Calculated properties

At the DFT-PBEsol level, AlCu [P4/mmm] shows a near-Fermi-level density of states (DOS, window half-width ≈ 0.2 eV) of 0.297 states/eV per atom, a direction-averaged Drude plasma frequency of 7.870 eV, a ħω_p,ab of 7.357 eV, a c-axis Drude plasma frequency of 8.806 eV, an orientation-averaged ρλ product of 8.580 10⁻¹⁶ Ω m² and a (ρλ)_ab of 9.705 10⁻¹⁶ Ω m².
At the LAK level, LiAg2Al [Fm-3m] shows a near-Fermi-level density of states (DOS, window half-width ≈ 0.2 eV) of 0.275 states/eV per atom and an average vF of 12.36 10⁵ m/s.